ordered In<sub>0.5</sub>Ga<sub>2.5</sub>S<sub>4</sub> (P2/m); DFT-LDA; density of states within about 0.4 eV of the Fermi level: 0.191 states/eV per atom